{"compound": "KRhTe2", "space_group": "P-3m1, #164", "method": "TASK", "electron effective mass m* [m₀]": 0.35}
{"compound": "AgCd2GaSe3S", "space_group": "Cm, #8", "method": "DFT (r2SCAN)", "electron effective mass m* [m₀]": 0.11}
{"compound": "Zn2GeSiSbP3", "space_group": "P1", "method": "DFT-LDA", "remark": "doubtful", "electron effective mass m* [m₀]": 0.18}
{"compound": "SrAgPO4", "space_group": "Cmcm, #63", "method": "DFT (PBEsol)", "electron effective mass m* [m₀]": 0.42}
{"compound": "KNa3C4N4", "space_group": "Fmm2", "method": "vdW-DF3-opt1", "electron effective mass m* [m₀]": 1.74}
{"compound": "ordered AgIn0.5Ga0.5O2", "space_group": "P-6m2, #187", "method": "DFT (PBEsol)", "electron effective mass m* [m₀]": 0.31}
{"compound": "ordered CsSr0.5Ca0.5Cl3", "space_group": "Fm-3m, #225", "method": "BEEF-vdW", "electron effective mass m* [m₀]": 0.43}
{"compound": "Cd2BeSeTe2", "space_group": "P3m1, #156", "method": "EV93", "electron effective mass m* [m₀]": 0.15}
{"compound": "Sr2Ca2P2S", "space_group": "I4/mmm, #139", "method": "r²SCAN-L", "electron effective mass m* [m₀]": 0.38}
{"compound": "Al7NP6", "space_group": "I-4m2, #119", "method": "DFT (PBEsol)", "electron effective mass m* [m₀]": 0.42}
{"compound": "CsRbKSb", "space_group": "F-43m, #216", "method": "DFT (r2SCAN)", "electron effective mass m* [m₀]": 0.17}
{"compound": "BaSr3S4", "space_group": "P4/mmm", "method": "DFT-LDA", "remark": "doubtful", "electron effective mass m* [m₀]": 0.40}
{"compound": "SrCl4", "space_group": "P-1, #2", "method": "DFT (PBEsol)", "remark": "doubtful", "electron effective mass m* [m₀]": 1.31}
{"compound": "PbPtO4", "space_group": "I41md, #109", "method": "r²SCAN+rVV10", "remark": "doubtful", "electron effective mass m* [m₀]": 0.34}
{"compound": "ordered CdPbS1.5Te0.5", "space_group": "R3m, #160", "method": "DFT (r2SCAN)", "electron effective mass m* [m₀]": 0.66}
{"compound": "CsPdO6Br", "space_group": "P312, #149", "method": "DFT-LDA", "electron effective mass m* [m₀]": 1.38}
{"compound": "HgZn5S3Se3", "space_group": "P3m1", "method": "DFT (r2SCAN)", "electron effective mass m* [m₀]": 0.15}
{"compound": "BeZn3S4", "space_group": "I-42m, #121", "method": "SG4", "electron effective mass m* [m₀]": 0.22}
{"compound": "MgThI6", "space_group": "P-31m, #162", "method": "DFT-LDA", "electron effective mass m* [m₀]": 0.83}
{"compound": "CdThBr6", "space_group": "C2/m, #12", "method": "TASK", "electron effective mass m* [m₀]": 1.90}
{"compound": "Cd2Ga2O5", "space_group": "R3m, #160", "method": "DFT (r2SCAN)", "electron effective mass m* [m₀]": 0.16}
{"compound": "FrCsAg2Te2", "space_group": "P-3m1, #164", "method": "DFT (PBEsol)", "electron effective mass m* [m₀]": 0.06}
{"compound": "Hg2V2O7", "space_group": "C2/m, #12", "method": "optB88-vdW", "electron effective mass m* [m₀]": 1.14}
{"compound": "SrZn2O3", "space_group": "Immm, #71", "method": "DFT (PBEsol)", "electron effective mass m* [m₀]": 0.27}